{"compound": "OH-terminated α-cristobalite SiO2(101) with 4.9 OH nm⁻² as single silanols", "system": "reaction O-H* + SnEt4 → O-SnEt3* + C2H6 (first ligand exchange), cell area 1.63 nm²", "method": "r²SCAN+rVV10", "highest occupied level of the slab relative to the vacuum level before the reaction [eV]": -8.31, "lowest unoccupied orbital energy of the unreacted slab on the vacuum scale [eV]": -1.60, "change in the supercell dipole moment along the outward surface normal from the pre-reaction surface to the TS [e Å]": 0.76}
{"compound": "silicon (111) surface with one Si–H bond per top-layer atom", "system": "reaction Si-H* + Ta(NMe2)5 → Si-Ta(NMe2)4* + HNMe2 (ligand exchange on a hydrogen-ended surface), cell area 1.15 nm²", "method": "r²SCAN+rVV10", "remark": "its k-points omit Γ, so the gap may be too wide", "highest occupied level of the slab relative to the vacuum level before the reaction [eV]": -5.05, "lowest unoccupied orbital energy of the unreacted slab on the vacuum scale [eV]": -3.62, "ε_HOMO of the product slab relative to the vacuum level after removal of any volatile product [eV]": -3.41, "post-reaction slab LUMO (vs. vacuum, any volatile product removed) [eV]": -2.00}
{"compound": "fluorine-passivated Ge(100)-2×1 surface with one fluorine atom on each dimer atom", "system": "etch step (*Ge)GeF3 + H2O(g) → *GeH + GeF3(OH)(g) (H2O breaking the last Ge-Ge back bond; once the site has reacted with 2 F2), cell area 1.28 nm²", "method": "r²SCAN+rVV10", "remark": "its k-points omit Γ, so the gap may be too wide; may include the relief of strain in an etched pit; other bonds change too", "position of the slab's highest occupied electronic level after the step and loss of any gaseous product (vacuum level set to zero) [eV]": -7.30, "E_LUMO of the reacted slab (E_vac = 0, any gas product removed) [eV]": -5.84}
{"compound": "hydroxylated α-Al2O3 (0001) with a bridging OH density of 15.3 nm⁻²", "system": "reaction O-H* + Ti(C5Me5)(OMe)3 → O-Ti(C5Me5)(OMe)2* + MeOH (first ligand exchange), cell area 1.37 nm²", "method": "r²SCAN+rVV10", "remark": "other bonds change too", "ε_HOMO of the product slab relative to the vacuum level after removal of any volatile product [eV]": -4.90, "post-reaction slab LUMO (vs. vacuum, any volatile product removed) [eV]": -1.63, "change in slab dipole per cell along the outward normal from before to after the step, once any volatile product has left [e Å]": 0.19}